Computed values

Task: estimate the a mean-field microkinetic model on r²SCAN+rVV10//rev-vdW-DF2 (worse than guessing on published processes) result for the Ru(C6H6)(CHD)/O3/H2 thermal ALD process for Ru on Ru(10-15) (doses: 10 Pa for 2 s then 100 Pa for 10 s then 100 Pa for 10 s, with 5 s purges, chd: 1,3-cyclohexadiene) (remark: this model missed its lab check; every site acts as a step edge in the model; the precursor already loosens a ligand as it lands; the model has no sink for the precursor's carbon, so any that stays limits growth; self-limited growth; the cycles swing, perhaps falsely, and their mean is taken).
Answer: net per-cycle Ru growth at 300 °C 2.8 atoms/nm²